DFT results

GFN1-xTB (tight binding) predicts that C2 Ge5 Si5 [P3m1] (remark: without LO-TO splitting) has a highest optical phonon frequency at Γ of 715 cm-1. DFT-PBE gives ZrPtSi2 [Pmn21] (-1.2% biaxial strain in the (010) plane) a theoretical band gap Eg of 0.0 eV. DFT-PBE predicts that C2 W1 [P6222] has a theoretical band gap Eg of 0.0 eV. DFT-PBE gives PdNi6Cu2Sn3 [P-3m1] (-3% biaxial strain in the (0001) plane) a density of states within about 0.4 eV of the Fermi energy of 0.539 states/eV per atom. PET-OMat-S (machine-learned potential) gives C1 N1 Nb1 Ta1 [P-6] (uniaxial [0001] strain of +1%) a V/N of 12 Å³/atom. WC predicts that N2 Nb1 V1 [P3m1] (at a pressure of 6 GPa) has a density of states within about 0.2 eV of the Fermi energy of 0.527 states/eV per atom and an average electron speed at the Fermi level of 2.707 10⁵ m/s. DFT (LDA) gives Cr1 Mo6 N8 W1 [Pm] (biaxial ε∥ = +1%, (001) plane) a V/N of 10 Å³/atom. Experimentally, unstrained BiFeO3 (R3c) has an ordered moment of 3.75 μB (for Fe). TPSS gives alpha-bismuth ferrite (+2.25% equibiaxial strain in (0001), other strain components zero) a hole effective mass (harmonic mean over directions) of 3.334 m0 and a maximum site-projected spin moment of 3.777 μB.